Calculated properties

calcium bismuth tantalum oxide Ca$_{3}$BiTaO$_{7}$ (I4mm)
functional: PBE+D3(BJ)
lattice constant a: 3.859 Å
lattice constant c: 26.09 Å
density: 5.318 g/cm³
mean distance to the nearest neighbour: 2.102 Å

TaWN2 (P3m1)
functional: LDA
density of states within about 0.2 eV of the Fermi level: 0.722 states/eV per atom
mean Fermi velocity: 2.913 10⁵ m/s